Calculated properties

Within DFT (LDA), h-BN-like GaN with 25% Sc substitution on the cation sublattice, layers constrained to be planar (on a wurtzite-phase (0001) template at -1% epitaxial strain, single quasirandom Ga36Sc12N48 supercell) (remark: not checked against measurements) is found to have a total energy relative to the wurtzite-structure film of 438.7 meV per formula unit.